Crystal	Case	Theory	Remark	Result
AlN (aluminium nitride)	pair made of a Si dopant on an Al site and a N vacancy (Si_Al–V_N), global-minimum configuration found for each charge state	HSE06	not checked against measurements	(0/-) level relative to the valence band maximum 4.76 eV; pressure coefficient of the (0/-1) transition level relative to the valence band maximum 8 meV/GPa; pressure dependence of the (0/-1) level depth below EC, d(EC − ET)/dP 35 meV/GPa
surface-hydroxylated (0001) α-Al2O3 (areal density of bridging OH = 15.3 nm⁻²)	surface O atom (bonded to 2 Al, and to Ir of the adsorbate; accepting an H bond from O; 0.1 Å below the adsorbate-free surface's top heavy atom) beside the adsorbed product of the step O-H* + Ir(acac)3 → O-Ir(acac)2* + Hacac, 0.73 nm⁻² coverage	r2SCAN ΔSCF on r2SCAN+rVV10 geometries	its lab check passed, but had no case like this; the product may have lower forms	O 1s BE (vs. E_vac of the adsorbate-free surface, one-point calibration to experiment) 533.45 eV; O 1s relative binding energy (substrate line set to zero) -0.79 eV; initial-state contribution to the O 1s core-level shift relative to the substrate peak -0.42 eV; final-state relaxation term in BE(O 1s) − BE(substrate O 1s) -0.37 eV
(111) face of bare copper	ordered monolayer of the sulfonic acid C4H10O3S (R-SO3H → RSO3* + ½ H2, R = butyl), surface density 5.21 molecules per nm², 2 in each cell	rev-vdW-DF2	not checked against measurements	grafting energy per molecule from the vapour onto the ungrafted surface (favourable when negative) -1.15 eV; monolayer formation energy per unit area from the uncoated surface and the gas (negative if favourable) -6.0 eV/nm²; WF of the uncoated surface 5.07 eV
a-Si3N4 with 4.3 NH2/nm² and 4.3 NH/nm²	reaction N-H* + HfCl4 → N-HfCl3* + HCl at a full inhibitor layer of hexafluoroacetylacetone (enol) (bound by Hhfac + NH2* → C5HO2F6* + NH3; 1.7 per nm²), 10 Pa gas pressure, 1.16 nm² cell	transition-state theory on optB88-vdW//r2SCAN+rVV10	not checked against measurements; its edge-sharing tetrahedra may be unusually reactive; one patch of a glass that a learned potential made; the slab has a lower form; with estimated vibrations	log₁₀ of the net reaction rate per surface site (s⁻¹) at 150 °C, side reactions ignored -11.2; log₁₀ of the net reaction rate per surface site (s⁻¹) at 250 °C, side reactions ignored -9.4; log₁₀ of the net reaction rate per surface site (s⁻¹) at 350 °C, side reactions ignored -8.1
freestanding (100)-oriented tetragonal Hf0.5Zr0.5O2 (P42/nmc) thin film with a thickness of 8 cation layers	planes indexed in a 3.6 × 3.6 × 5.2 Å lattice, alternating hafnium and zirconium planes, 2 F replacing oxygen at each of 1 site(s) per 37 Å² per face	r2SCAN+rVV10	not checked against measurements; it may have no barrier to the lower form; only metastable; the k-mesh can miss a band edge	EA (bulk band edge, mean of both faces) 3.56 eV
SiH3(NiPr2) adsorbed on amorphous SiO2 with 4.1 OH per nm²	coverage 0.69 per nm², reacted: split into SiC6H16N (on O) and H (on Si), 1 Si-H bond opened	r2SCAN+rVV10	this method missed its lab check; one small patch, and a learned potential made the glass; the surface is metastable, as it has a lower form; other products may be lower	reactive adsorption energy from the gas (negative if exothermic) -1.67 eV
H-covered Ru(0001) (θ = 1 ML, fcc sites)	C atom (in C11H24N3Zr, which has no bond to the surface; bonded to H, 2 C and Zr; one of 5 alike) of reacted ZrCp(NMe2)3 (turned into C11H24N3Zr (with H from the slab, with no bond to the surface)), 0.99 nm⁻² coverage	PBEsol ΔSCF on r2SCAN+rVV10 geometries	its lab check passed, but had no case like this; other products may be lower; the hole is probably overscreened in this small cell; a charge-transfer final state, so the main line may lie higher	C 1s binding energy (referenced to the Fermi level, calibrated to one measured line) 285.64 eV
SnF4(001)	reaction Sn* + 4 F* + H2(g) → Sn vacancy + SnHF3(g) + HF(g) at a top Sn atom (originally bonded to 6 F), lateral cell area of 1.65 nm²	rev-vdW-DF2//r2SCAN+rVV10	r2SCAN+rVV10 missed its lab check on which materials etch	overall reaction energy per atom removed 3.35 eV